First-principles data

Formula & System & Theory & Remark & Result \\
\hline
Ru(EtCp)2 adsorbed on bare Si0.5Ge0.5(100), with buckled dimers (p(2×2)) & not dissociated, surface concentration 0.82E14 cm-2 & rev-vdW-DF2//r2SCAN+rVV10 & the same calculation in r2SCAN+rVV10 missed its lab check; partly dissociated, with a bond stretched by over 18%; one random arrangement of the alloy & adsorbate binding energy Eb (more negative = stronger binding) -1.39 eV \\
Rh(acac)(cod) adsorbed on Rh(211) precovered with 1.1 acac per nm² & 1.78 nm² cell, acac: acetylacetonate, cod: 1,5-cyclooctadiene & RPBE//rev-vdW-DF2 & the same calculation in rev-vdW-DF2 missed its lab check on clean surfaces & adsorption energy ΔE_ads (exothermic negative) 0.33 eV; ΔΔE_ads vs. clean surface (positive = weaker binding) 0.49 eV \\
Si2H6 on the CH3-modified TaSi2(10-12) slab (silicon termination, initial CH3 surface density 7.9 per nm²) & 1.53 nm² of surface per periodic cell & r2SCAN+rVV10//rev-vdW-DF2 & the same calculation in rev-vdW-DF2 missed its lab check on clean surfaces; the surface itself rearranges; an adsorbed state may be short-lived; it may split as it lands; the layer has a lower arrangement that the search missed & adsorption energy ΔE_ads (exothermic negative) -0.30 eV \\
OH adsorbed on GaAs(110), with one OH on each top Ga and one H on each top As & coverage 0.74 per nm², intact & r2SCAN+rVV10 & not checked against measurements; the surface is metastable, as it has a lower form; at best metastable, as a reacted form is lower in r2SCAN+rVV10; a bond of the surface opens & adsorbate binding energy Eb (more negative = stronger binding) -1.81 eV \\
adsorbed IrF4 on Ir(100) & - & r2SCAN+rVV10//rev-vdW-DF2 & the same calculation in rev-vdW-DF2 missed its lab check & adsorption energy ΔE_ads (exothermic negative) -3.37 eV; formation energy with Ir(s), HF(g) and H2(g) as reference states 1.25 eV \\
CH3(ads) on Si-terminated t-MoSi2(112) (F precoverage = 16.9 nm⁻²) & 1.24 nm² of surface per periodic cell & RPBE//rev-vdW-DF2 & the same calculation in rev-vdW-DF2 missed its lab check on clean surfaces; the surface itself rearranges; the layer rearranges into a higher form than its reference, and a lower one may exist; the layer has a lower arrangement that the search missed; may include a further rebuilding of the surface & adsorption energy ΔE_ads (exothermic negative) -1.06 eV; ΔΔE_ads vs. clean surface (positive = weaker binding) 1.43 eV \\
AlEt3 adsorbed on bare MgO(100) & not dissociated, surface concentration 0.71E14 cm-2 & rev-vdW-DF2//r2SCAN+rVV10 & not checked against measurements; counts from the monomer, though the vapour can be largely dimers & adsorbate binding energy Eb (more negative = stronger binding) -1.72 eV \\
adsorbed SiH3CH3 on a CoSi(100) surface terminated by cobalt and silicon and already carrying 2.6 acetylacetonate ligands per square nanometer & 1.56 nm² cell, acac: acetylacetonate & RPBE//rev-vdW-DF2 & the same calculation in rev-vdW-DF2 missed its lab check on clean surfaces & adsorption energy ΔE_ads (exothermic negative) 0.14 eV \\
H2O2 on GaN(0001), top Ga atoms three-quarters OH-terminated and one-quarter H2O-terminated & not dissociated, surface concentration 0.95E14 cm-2 & rev-vdW-DF2//r2SCAN+rVV10 & not checked against measurements; the slab has an unscreened polarization field; the surface is metastable, as it has a lower form; at best metastable, as a reacted form is lower in r2SCAN+rVV10 & adsorbate binding energy Eb (more negative = stronger binding) -0.79 eV \\
BH3 on Mo(321) with 6.3 preadsorbed I atoms per nm² & 1.11 nm² of surface per periodic cell & RPBE//rev-vdW-DF2 & the same calculation in rev-vdW-DF2 missed its lab check on clean surfaces & adsorption energy ΔE_ads (exothermic negative) -1.60 eV; ΔΔE_ads vs. clean surface (positive = weaker binding) 0.69 eV \\
SiHCl3 adsorbed on Si-terminated tetragonal WSi2(112) precovered with 9.6 CO per nm² & 1.24 nm² cell & RPBE//rev-vdW-DF2 & the same calculation in rev-vdW-DF2 missed its lab check on clean surfaces; the surface itself rearranges; the layer rearranges into a lower form than its reference; the layer has a lower arrangement that the search missed; the search may have missed a lower arrangement of the layer; may include a further rebuilding of the surface; the layer is metastable & adsorption energy ΔE_ads (exothermic negative) 0.41 eV; ΔΔE_ads vs. clean surface (positive = weaker binding) 0.18 eV \\
CO on clean GaP(110) & not dissociated, surface concentration 0.80E14 cm-2 & r2SCAN+rVV10 & this method missed its lab check & adsorbate binding energy Eb (more negative = stronger binding) -0.52 eV \\
CO2 on bare beta-Si3N4(0001) & not dissociated, surface concentration 0.67E14 cm-2 & ωB97M-V//r2SCAN+rVV10 & not checked against measurements; the surface is metastable, as it has a lower form & adsorbate binding energy Eb (more negative = stronger binding) -3.71 eV \\
AlMe2(OiPr) adsorbed on a free monolayer of WSe2 & not dissociated, surface concentration 0.66E14 cm-2 & r2SCAN+rVV10 & not checked against measurements; counts from the monomer, though the vapour can be largely dimers & adsorbate binding energy Eb (more negative = stronger binding) -0.67 eV \\
RuF5 adsorbed on Ru/Si-terminated CsCl-type RuSi(110) precovered with 16.5 Ru per nm² & 0.97 nm² of surface per periodic cell & RPBE//rev-vdW-DF2 & the same calculation in rev-vdW-DF2 missed its lab check on clean surfaces; the program warned about an electronic state; it may split as it lands & adsorption energy ΔE_ads (exothermic negative) -3.86 eV \\
HI on Ru(0001) with 11.8 preadsorbed F atoms per nm² & 1.02 nm² of surface per periodic cell & optB88-vdW//rev-vdW-DF2 & the same calculation in rev-vdW-DF2 missed its lab check on clean surfaces & adsorption energy ΔE_ads (exothermic negative) -0.55 eV \\